Simulation summary

crystal	case	theory	remark	change in adsorption energy from the clean surface (positive if weaker) [eV]
NH3 adsorbed on Ru(10-15) precovered with 1.8 (Cp) per nm²	1.69 nm² cell	optB88-vdW//rev-vdW-DF2	the same calculation in rev-vdW-DF2 missed its lab check on clean surfaces; the clean surface's cell may differ in width	0.28
SiHCl3* on Mo3Si(110) (Si-terminated) with 8.9 C per nm² pre-adsorbed	1.35 nm² cell	optB88-vdW//rev-vdW-DF2	the same calculation in rev-vdW-DF2 missed its lab check on clean surfaces; the surface itself rearranges; may include a further rebuilding of the surface; it binds differently on the clean surface	-0.03
SiH3Cl adsorbed on Ni-terminated δ-Ni2Si(100) (axes b < a < c) precovered with 5.7 Cl per nm²	1.05 nm² cell	rev-vdW-DF2	this method missed its lab check on clean surfaces; the layer rearranges into a higher form than its reference, and a lower one may exist; it may split as it lands	0.43
H2 adsorbed on Mo(110) precovered with 1.7 PhMe per nm²	1.75 nm² cell	RPBE//rev-vdW-DF2	the same calculation in rev-vdW-DF2 missed its lab check on clean surfaces; it may split as it lands; the search may have missed a lower arrangement of the layer; the clean surface's cell may differ in width	0.08
H2O adsorbed on the (211) surface of rhodium precovered with 1.7 hfac per nm²	1.78 nm² cell, hfac: hexafluoroacetylacetonate	RPBE//rev-vdW-DF2	the same calculation in rev-vdW-DF2 missed its lab check on clean surfaces; the layer rearranges into a lower form than its reference; the search may have missed a lower arrangement of the layer; the clean surface's cell may differ in width	-0.29
Al(CH3)3 adsorbed on Al/Ni-terminated NiAl(110) precovered with 1.2 iPr-dad per nm²	1.64 nm² cell, iPr-dad: 1,4-diisopropyl-1,4-diazabutadiene	r2SCAN+rVV10//rev-vdW-DF2	the same calculation in rev-vdW-DF2 missed its lab check on clean surfaces; the clean surface's cell may differ in width	-0.07
H2* on Al3Ta(110) (Al-terminated) with 15.8 Ta per nm² pre-adsorbed	1.4 nm² cell	RPBE//rev-vdW-DF2	the same calculation in rev-vdW-DF2 missed its lab check on clean surfaces; an adsorbed state may be short-lived; it may split as it lands; it binds differently on the clean surface	-0.22
Al(C2H5)3(ads) on (Al,Sc)-terminated Al3Sc(111) with Br preadsorbed at 6.9 nm⁻²	1.16 nm² cell	rev-vdW-DF2	this method missed its lab check on clean surfaces; it binds differently on the clean surface	0.82
SiHCl2 on Si-terminated CoSi2(111) pre-covered with 3.4 EtCp nm⁻²	1.49 nm² cell	rev-vdW-DF2	this method missed its lab check on clean surfaces; the layer has a lower arrangement that the search missed; the clean surface's cell may differ in width	0.36
SiH4* on TaSi2(10-12) (Si-terminated) with 15.7 F per nm² pre-adsorbed	1.53 nm² cell	rev-vdW-DF2	this method missed its lab check on clean surfaces; the surface itself rearranges; the layer rearranges into a lower form than its reference; an adsorbed state may be short-lived; it may split as it lands; the layer has a lower arrangement that the search missed; the search may have missed a lower arrangement of the layer; may include a further rebuilding of the surface; the clean surface was searched harder than the layer; it binds differently on the clean surface	0.55
AlH(CH3)2 adsorbed on Al-terminated θ-CuAl2(001) precovered with 2.2 Me-amd per nm²	1.83 nm² cell, Me-amd: N,N'-dimethylacetamidinate	r2SCAN+rVV10//rev-vdW-DF2	the same calculation in rev-vdW-DF2 missed its lab check on clean surfaces; the layer has a lower arrangement that the search missed; the clean surface's cell may differ in width	-0.50
SiH3SiH2 adsorbed on Si-terminated NbSi2(10-12) precovered with 6.5 Br per nm²	1.53 nm² cell	r2SCAN+rVV10//rev-vdW-DF2	the same calculation in rev-vdW-DF2 missed its lab check on clean surfaces; the surface itself rearranges; the layer rearranges into a higher form than its reference, and a lower one may exist; an adsorbed state may be short-lived; the clean surface was searched harder than the layer	1.13
SiHCl3 adsorbed on Si-terminated tetragonal MoSi2(112) precovered with 3.6 (Cp) per nm²	1.65 nm² cell	optB88-vdW//rev-vdW-DF2	the same calculation in rev-vdW-DF2 missed its lab check on clean surfaces; the search may have missed a lower arrangement of the layer; the clean surface's cell may differ in width	0.01
NH3 adsorbed on Ir(211) precovered with 1.6 acac per nm²	1.82 nm² cell, acac: acetylacetonate	optB88-vdW//rev-vdW-DF2	the same calculation in rev-vdW-DF2 missed its lab check on clean surfaces; the layer rearranges into a lower form than its reference; the search may have missed a lower arrangement of the layer; the clean surface's cell may differ in width	-0.02
AlH(CH3)2 adsorbed on the Al/Co-terminated (110) surface of CoAl precovered with Al at 14.3 nm⁻²	0.91 nm² cell	r2SCAN+rVV10//rev-vdW-DF2	the same calculation in rev-vdW-DF2 missed its lab check on clean surfaces; it may split as it lands; an adsorbed state may be short-lived; the slab's lower magnetic state isn't used	0.92
SiH3CH3 on the Co/Si-terminated CoSi(100) surface at an initial Si adatom coverage of 13.7 nm⁻²	1.17 nm² cell	rev-vdW-DF2	this method missed its lab check on clean surfaces; it may split as it lands; it binds differently on the clean surface	0.88
SiH3N(CH3)2 adsorbed at 4.8 CH3 nm⁻² precoverage on the Si-terminated tetragonal WSi2(112) surface	1.24 nm² cell	optB88-vdW//rev-vdW-DF2	the same calculation in rev-vdW-DF2 missed its lab check on clean surfaces; it binds differently on the clean surface	0.90
TiI4 surface species on the silicon termination of C54-TiSi2(111) with N(CH3)2 preadsorbed at an areal density of 3.7 nm⁻²	1.36 nm² cell	rev-vdW-DF2	this method missed its lab check on clean surfaces; an adsorbed state may be short-lived; it binds differently on the clean surface	0.71
PtCl2(CO)2 adsorbed on Si-terminated PtSi(011) (axes b < a < c) precovered with 3.8 CH3 per nm²	1.58 nm² cell	r2SCAN+rVV10//rev-vdW-DF2	the same calculation in rev-vdW-DF2 missed its lab check on clean surfaces; the layer rearranges into a higher form than its reference, and a lower one may exist; an adsorbed state may be short-lived; it may split as it lands; a pose with a barely broken bond is lower	1.26
Ni(CH2CHCH2)2 adsorbed on the Ni/Si-terminated (111) surface of NiSi precovered with Ni at 7.8 nm⁻²	1.16 nm² cell	RPBE//rev-vdW-DF2	the same calculation in rev-vdW-DF2 missed its lab check on clean surfaces; an adsorbed state may be short-lived; it binds differently on the clean surface	-0.51